First-principles data

amorphous ternary oxide containing gallium and zinc in a mole ratio of 1 to 1, Ga atom (bonded to 4 O; 2.02 Å from the defect) at an O vacancy holding one H (charge +1; as H on metal; the missing O was bonded to 2 Ga and 1 Zn; nearest metals Ga at 1.6 Å, Ga at 2.0 Å, Zn at 2.5 Å, Zn at 3.1 Å and Zn at 3.3 Å) by LAK on r2SCAN geometries (remark: such values missed their lab check; a learned potential made the glass) → ⁷¹Ga quadrupolar coupling constant C_Q 32.3 MHz
amorphous phase of In-Ga-Zn-O with 1:1:4 cation stoichiometry, Ga atom (bonded to 4 O; 3.37 Å from the defect) at an O vacancy (charge +2; the missing O was bonded to 1 In, 1 Ga and 2 Zn; nearest metals Zn at 2.1 Å, Zn at 2.3 Å, Ga at 2.3 Å, In at 2.6 Å and Ga at 2.9 Å) by HSE06 on r2SCAN geometries (remark: such values missed their lab check; a learned potential made the glass) → ⁷¹Ga quadrupolar coupling constant C_Q 14.8 MHz
amorphous phase of In-Ga-Zn-O with 1:4:1 cation stoichiometry, Ga atom (bonded to 5 O at 1.89 to 1.99 Å), pristine, quenched model 3 by HSE06 on r2SCAN geometries (remark: such values missed their lab check; a learned potential made the glass) → ⁷¹Ga quadrupolar coupling constant C_Q 25.0 MHz
amorphous ternary oxide containing gallium and zinc in a mole ratio of 5 to 1, Ga atom (bonded to 4 O; 3.21 Å from the defect) at interstitial H (charge -1; as H on metal; nearest metals Zn at 1.6 Å, Ga at 1.8 Å, Ga at 2.7 Å, Ga at 2.8 Å and Ga at 2.8 Å) by LAK on r2SCAN geometries (remark: such values missed their lab check; a learned potential made the glass; usually not the lowest form at this charge) → ⁷¹Ga quadrupolar coupling constant C_Q -10.7 MHz
amorphous ternary oxide containing indium and gallium in a mole ratio of 1 to 2, Ga atom (bonded to 4 O at 1.82 to 1.99 Å), pristine, quenched model 4 by HSE06 on r2SCAN geometries (remark: such values missed their lab check; a learned potential made the glass) → ⁷¹Ga quadrupolar coupling constant C_Q -29.2 MHz
amorphous ternary oxide containing gallium and zinc in a mole ratio of 2 to 1, Ga atom (bonded to 4 O and 1 H; to 4 O without the defect; 1.82 Å from the defect) at an O vacancy with one H 2.3 Å away (charge -1; as H on metal; the missing O was bonded to 2 Ga and 1 Zn; the metals nearest to the vacant site are Zn at 1.2 Å, Ga at 1.7 Å, Ga at 2.5 Å, Ga at 3.0 Å and Ga at 3.1 Å) by r2SCAN (remark: such values missed their lab check; a learned potential made the glass; metals trap two of the electrons) → ⁷¹Ga quadrupolar coupling constant C_Q -5.3 MHz, η_Q 0.30
amorphous In-Ga oxide (In:Ga = 2:1), Ga atom (bonded to 4 O; 3.53 Å from the defect) at an O vacancy (charge 0; the missing O was bonded to 1 In and 2 Ga; nearest metals Ga at 1.5 Å, In at 2.1 Å, Ga at 2.1 Å, In at 3.0 Å and In at 3.5 Å) by LAK on r2SCAN geometries (remark: such values missed their lab check; a learned potential made the glass; the sign means little, as η is near 1) → ⁷¹Ga quadrupolar coupling constant C_Q 12.1 MHz
amorphous Ga2O3, Ga atom (bonded to 5 O; to 6 O without the defect; 2.09 Å from the defect) at an O vacancy (charge +2; the missing O was bonded to 4 Ga; nearest metals Ga at 2.0 Å, Ga at 2.1 Å, Ga at 2.5 Å, Ga at 2.7 Å and Ga at 3.1 Å) by LAK on r2SCAN geometries (remark: such values missed their lab check; a learned potential made the glass) → ⁷¹Ga quadrupolar coupling constant C_Q -19.1 MHz
amorphous phase of In-Ga-Zn-O with 2:3:1 cation stoichiometry, Ga atom (bonded to 4 O at 1.84 to 1.95 Å), pristine, quenched model 6 by r2SCAN (remark: such values missed their lab check; a learned potential made the glass) → ⁷¹Ga quadrupolar coupling constant C_Q 17.4 MHz, η_Q 0.41
amorphous ternary oxide containing indium and gallium in a mole ratio of 1 to 5, Ga atom (bonded to 5 O; 3.46 Å from the defect) at an O vacancy (charge +2; the missing O was bonded to 3 Ga; nearest metals Ga at 1.4 Å, Ga at 2.2 Å, Ga at 2.4 Å, Ga at 3.4 Å and Ga at 3.5 Å) by HSE06 on r2SCAN geometries (remark: such values missed their lab check; a learned potential made the glass; the structure isn't a minimum in HSE06; includes a lasting rearrangement of the glass) → ⁷¹Ga quadrupolar coupling constant C_Q 21.8 MHz
amorphous phase of In-Ga-Zn-O with 3:1:1 cation stoichiometry, Ga atom (bonded to 6 O at 1.92 to 2.33 Å), pristine, quenched model 8 by HSE06 on r2SCAN geometries (remark: such values missed their lab check; a learned potential made the glass) → ⁷¹Ga quadrupolar coupling constant C_Q 17.1 MHz
amorphous ternary oxide containing gallium and zinc in a mole ratio of 1 to 5, Ga atom (bonded to 4 O at 1.83 to 1.89 Å), pristine, quenched model 7 by HSE06 on r2SCAN geometries (remark: such values missed their lab check; a learned potential made the glass) → ⁷¹Ga quadrupolar coupling constant C_Q -13.3 MHz
amorphous ternary oxide containing indium and gallium in a mole ratio of 1 to 1, Ga atom (bonded to 4 O; 3.83 Å from the defect) at interstitial H (charge +1; as a hydroxyl; nearest metals In at 2.4 Å, Ga at 2.4 Å, Ga at 2.5 Å, In at 2.6 Å and In at 3.8 Å) by r2SCAN (remark: such values missed their lab check; a learned potential made the glass) → ⁷¹Ga quadrupolar coupling constant C_Q 16.8 MHz, η_Q 0.68
amorphous phase of In-Ga-Zn-O with 2:1:3 cation stoichiometry, Ga atom (bonded to 4 O at 1.81 to 1.90 Å), pristine, quenched model 5 by HSE06 on r2SCAN geometries (remark: such values missed their lab check; a learned potential made the glass) → ⁷¹Ga quadrupolar coupling constant C_Q 19.9 MHz
amorphous phase of In-Ga-Zn-O with 3:2:1 cation stoichiometry, Ga atom (bonded to 5 O; 3.97 Å from the defect) at an O vacancy (charge 0; the missing O was bonded to 3 In and 1 Ga; nearest metals Ga at 1.6 Å, In at 2.0 Å, In at 2.6 Å, In at 2.6 Å and In at 3.6 Å) by HSE06 on r2SCAN geometries (remark: such values missed their lab check; a learned potential made the glass) → ⁷¹Ga quadrupolar coupling constant C_Q -14.5 MHz
amorphous ternary oxide containing indium and gallium in a mole ratio of 3 to 1, Ga atom (neighbours O at 1.82, 1.88 and 1.94 Å; H at 1.55 Å; nearest metal In at 2.75 Å; 1.55 Å from the defect) at interstitial H (charge -1; as H on metal; nearest metals Ga at 1.6 Å, In at 2.3 Å, In at 3.0 Å, Ga at 3.4 Å and In at 3.5 Å) by HSE06 on r2SCAN geometries (remark: such values missed their lab check; a learned potential made the glass; usually not the lowest form at this charge; includes a lasting rearrangement of the glass) → ⁷¹Ga quadrupolar coupling constant C_Q -26.2 MHz, η_Q 0.52
amorphous Ga-Zn oxide (Ga:Zn = 1:2), Ga atom (bonded to 5 O at 1.83 to 2.28 Å), defect-free, quenched sample 6 by HSE06 on r2SCAN geometries (remark: such values missed their lab check; a learned potential made the glass; the sign means little, as η is near 1) → ⁷¹Ga quadrupolar coupling constant C_Q 29.5 MHz